First-principles data

reactant complex for gas-phase oxidative addition of NH₃ to Ru(CH₂CHCHCH₂)(CO)₂ to give RuH(CH₂CHCHCH₂)(NH₂)(CO)₂, singlet state by PW6B95-D3(BJ)//ωB97X-D3(BJ) (remark: not checked against measurements) => enthalpy change from the free reactants at 298 K -91.4 kJ mol⁻¹
dissociative electron capture by Rh(CO)(PF₃) in the gas phase giving Rh(CO) + PF₃⁻ by PBE0-D3(BJ)//ωB97X-D3(BJ) (remark: not checked against measurements) => thermodynamic energy threshold E_thr at 0 K 1.82 eV
gas-phase dissociative ionization e⁻ + MoCl3(OMe) → MoCl3⁺ + OCH3 + 2 e⁻ by ωB97M-V//ωB97X-D3(BJ) (remark: not checked against measurements) => thermodynamic energy threshold E_thr at 0 K 12.29 eV
COH/CoSi₂(110) with mixed Co/Si termination by rev-vdW-DF2 => minimum adsorbate–surface C–Si distance 1.90 Å, minimum adsorbate–surface C–Co distance 2.05 Å, length of the C–O bond in the adsorbed state 1.39 Å, length of the O–H bond in the adsorbed state 0.98 Å
gas-phase dissociation RhCp(PMe3)⁻ → RhCp⁻ + PMe3 by ωB97M-V//ωB97X-D3(BJ) (remark: not checked against measurements) => ΔE_diss(0 K) 2.02 eV
one Mo atom adsorbed on bare NiSi(010) (Pnma, b < a and b < c) by RPBE (remark: the same calculation in r2SCAN+rVV10 missed its lab check on barriers; the thin slab distorts; the surface is metastable, as it has a lower form) => lowest hopping diffusion barrier 1.815 eV
the reaction Ir(acac)(CO)2* → Ir(CO)2* + acac* on Ir(111), acac: acetylacetonate by RPBE//rev-vdW-DF2 (remark: this method puts whole depositions too far uphill) => reaction energy with each species adsorbed separately 0.48 eV
Pt [Fm-3m] by DFT-PBEsol (remark: not checked against measurements) => area-normalised bulk conductance in the ballistic limit ([011] direction, 300 K) 2.14 ×10¹⁵ S/m²
wurtzite GaN, (0001) film at +3% biaxial strain by r2SCAN+rVV10 (remark: not checked against measurements) => static relative permittivity εr normal to c at constant strain 10.59, static dielectric constant parallel to c at constant strain, ε∥^S 10.91
initially bare anatase TiO2(101), after adsorbing 7.8 HCl per nm², 1.16 nm² cell by r2SCAN+rVV10 (remark: from a provisional projection) => mean ICOHP of the intact Ti–O back bonds before modification, for surface Ti bonded to 1 Cl of the added atoms -4.78 eV, mean ICOHP of the intact Ti–O back bonds after modification, for surface Ti bonded to 1 added Cl -4.04 eV
a-InGaZnO₄ (cooling rate 270 K/ps), O atom (bonded to 2 In, 1 Ga and 1 Zn at 1.94 to 2.19 Å), melt-quench model no. 5, without defects by LAK on r2SCAN geometries (remark: such values missed their lab check; a learned potential made the glass) => ¹⁷O quadrupolar coupling constant C_Q 0.76 MHz
the gas-phase oxidative addition Mo(CH2CHCH2)Cp(CO) + H2 → MoH2(CH2CHCH2)Cp(CO) by ωB97M-V//ωB97X-D3(BJ) => Eckart tunneling correction factor for the highest transition state at 100 °C 1, Eckart tunneling correction factor for the highest transition state at 200 °C 1, Eckart tunneling correction factor for the highest transition state at 300 °C 1, Eckart tunneling correction factor for the highest transition state at 400 °C 1
N in place of one Co atom 0.9 Å below the Co/Si-terminated CoSi(100) surface, N relaxes off the site by r2SCAN+rVV10 on rescaled rev-vdW-DF2 geometries (remark: the same calculation in rev-vdW-DF2 missed its lab check on pure metals; the slab may have a lower magnetic state; metastable, as the impurity lies over 1 eV lower away from the site) => ΔE_seg (this site minus the equivalent site at 4.3 Å depth) -1.12 eV
Cu2O(100) with 5.6 bridging OH per nm² (a model of copper's native oxide), reaction O-H* + MoOF4 → O-MoOF3* + HF, 1.43 nm² cell by HSE06-D3(BJ)//r2SCAN+rVV10 (remark: not checked against measurements; its electronic state is in doubt) => final-state energy with products adsorbed, relative to reactants at infinite separation -1.25 eV, overall energy change of reaction from isolated reactants to isolated products -0.79 eV, desorption energy of the gaseous by-product 0.46 eV
decomposition of surface-bound Ru(CH₂CHCH₂)₂ to surface-bound Ru(CH₂CHCH₂)(CH₂CCH₂) and hydrogen adatom on Ru(0001) by rev-vdW-DF2 (remark: this method missed its lab check; the barrier may be far too high, as the path may not begin at the reactant's lowest pose) => energy barrier for the surface reaction from the adsorbed initial state 0.63 eV
GaS monolayer, free-standing, with one top-side S point vacancy and one Ir atom by rev-vdW-DF2 on r2SCAN+rVV10 geometries (remark: the same calculation in r2SCAN+rVV10 missed its lab check; the highest hop lies on one face, not in the crossing) => relative energy of the permeation transition state (reference: isolated atom) -2.15 eV, energy change from an adatom on the pristine sheet to the transition state for crossing the sheet 1.50 eV
splitting of surface-bound CH₃CH₂CH₃ into surface-bound CH₃CHCH₃ and one hydrogen adatom on the silicon/titanium-terminated (131) face of C54 TiSi₂ (a-axis shortest, c-axis longest) by r2SCAN+rVV10//rev-vdW-DF2 (remark: not checked against measurements) => reaction energy with each species adsorbed separately 0.27 eV
β-Si₃N₄, Ge atom occupying a Si lattice site, direction-averaged value for charge-neutral defects by HSE06 (partly with r2SCAN force constants) + T-matrix and Boltzmann transport (remark: the same calculation in r2SCAN missed its lab check; this method makes the pure crystal's conductivity far too high; a defect's relative effect may be much too large) => critical defect concentration for a 10% drop in κL at 300 K 7.5e+18 per cm³, critical defect concentration for a 50% drop in κL at 300 K 1.2e+20 per cm³
pristine Si₀.₅Ge₀.₅(100) with buckled dimers in a p(2×2) arrangement, O atom (bonded to H and C, and to Si of the surface) of intact adsorbed MeOH, surface coverage 0.82 nm⁻² by r2SCAN+rVV10 (remark: one random arrangement of the alloy) => r(O-H) 0.98 Å, r(O-C) 1.47 Å, O(adsorbate)-Si(surface) bond distance 1.91 Å, height h above the top non-H atom of the adsorbate-free slab 1.1 Å
clean NiAl(110) surface, C atom (bonded to 3 H and N; C-N 1.45 Å; one of 2 alike) of intact adsorbed Ti(NMe2)4, surface coverage 1.08 nm⁻² by r2SCAN on r2SCAN+rVV10 geometries => Bader effective charge of carbon in the ground state 0.41 e
breakdown of WO₂(C₂H₄)Cl already adsorbed on tungsten (110) into WO₂Cl* and C₂H₄* by optB88-vdW//rev-vdW-DF2 (remark: this method puts whole depositions too far uphill) => reaction energy with each species adsorbed separately -0.35 eV
gas-phase dissociative electron attachment e⁻ + SiEt2Cl2 → SiEtCl2 + C2H5⁻ by PBE0-D3(BJ)//ωB97X-D3(BJ) (remark: not checked against measurements) => thermodynamic energy threshold E_thr at 0 K 4.02 eV
Pca2₁ ZrO₂ with Y on 6.25% and Ta on 6.25% of the cation sites, (001)-oriented film at +2% biaxial strain, single Zr₂₈Y₂Ta₂O₆₄ special quasirandom structure, lowest unconstrained polarization-switching path found for 32 formula units by DFT-PBEsol (remark: not checked against measurements; the path passes a structure below both polar states; its saddle is one of uniform reversal) => ferroelectric switching barrier 10.8 meV per formula unit
amorphous In-Ga-Zn oxide (In:Ga:Zn = 1:3:2), O atom (neighbours Ga at 1.80 Å (which has 4 O), Zn at 1.99 Å (4 O), In at 2.06 Å (4 O); 2.81 Å from the defect) at interstitial H (charge -1; as H on metal; nearest metals In at 1.8 Å, Ga at 2.7 Å, Ga at 2.7 Å, Zn at 2.8 Å and Zn at 2.9 Å) by HSE06 ΔSCF on r2SCAN geometries (remark: not checked against measurements; a learned potential made the glass; usually not the lowest form at this charge; without the cell's charged background, about 0.2 eV higher per unit of positive charge) => ΔEB(O 1s) with respect to the pristine-film O average -0.58 eV
Cu(111) surface with an adatom, reaction CuCl* + PF3(g) → CuCl(PF3)* at the added Cu atom (originally bonded to 3 Cu), 1.37 nm² slab cell by rev-vdW-DF2//r2SCAN+rVV10 (remark: not checked against measurements) => reaction energy of the ligand's uptake -0.87 eV
As dangling bond (backed by one As, one Ga and one In) with S in place of the As near the interface of Al2O3 on As-terminated In0.5Ga0.5As(001), 0.9 Å deep in In₀.₅Ga₀.₅As, interface 1, top As-terminated In₀.₅Ga₀.₅As(001)/Al₂O₃ interface by hybrid DFT (HSE06) (remark: one site in one model; not checked against measurements) => passivation reaction energy (negative if exothermic) exchanging atoms with orthorhombic S8 and grey As (Fermi level at mid-gap of In0.5Ga0.5As) -0.95 eV
NO adspecies on the Al termination of CuAl₂(001) (theta phase) by RPBE//rev-vdW-DF2 (remark: the same calculation in rev-vdW-DF2 missed its lab check; some starts fell apart, so it may be short-lived) => surface binding energy of the adsorbate, Eb (negative if bound) -2.67 eV, formation energy (gas-phase references: NH₃, H₂O, H₂) 1.43 eV
otherwise clean Si(001)-2×1, reaction BH2* → BH* + H* (decomposition of an adsorbed fragment; the group's H moves to a surface Si atom that is three or more bonds from its site, and its B atom bonds to a surface Si atom that is two bonds from its site) at the two atoms of one dimer (Si-BH2 and Si-H), 2.36 nm² cell by r2SCAN+rVV10 (remark: a bare dimer is flat rather than buckled in some state; a structure isn't fully relaxed; its electronic state is in doubt; the surface rearranged as it relaxed) => ZPE correction to the barrier -0.12 eV
aqueous conversion of [Fe(OH)2(H2O)4]⁺ (distorted octahedral, sextet) to [Fe(OH)2(H2O)3]⁺ (trigonal bipyramidal, sextet), water gained or lost referenced to the liquid by r2SCAN-D4/SMD//B3LYP-D4 with no outer waters (remark: not checked against measurements) => standard free energy change ΔG° at 25 °C 8.3 kJ mol⁻¹
C [Fd-3m], Ru at an interstitial site by DD-RSH-CAM (remark: a lower state may be missing; not converged with the cell's size; less sure for a partly filled d or f shell; this method missed its lab check) => transition level ε(2+/+) measured from the VBM 1.25 eV, transition level ε(2+/+) measured down from the CBM 4.31 eV, transition level ε(+/0) measured from the VBM 2.48 eV, transition level ε(+/0) measured down from the CBM 3.08 eV, transition level ε(0/-) measured from the VBM 3.80 eV, transition level ε(0/-) measured down from the CBM 1.76 eV
SiHFI + Br channel of gas-phase SiHFBrI dissociation by CCSD(T)//ωB97X-D3(BJ) (remark: not checked against measurements) => ΔE_diss(0 K) 3.97 eV
intact H₂ molecule in the interstitial space of amorphous In–Ga–Zn oxide (In/Ga/Zn = 2/2/1), averaged over void-adjacent sites by HISS (remark: a learned potential made the glass; not checked against measurements) => lowest single-hop migration barrier of H₂ in charge state 0 0.73 eV, barrier height of the easiest single hop taking H₂ to one H on metal and an OH group, charge state 0 0.79 eV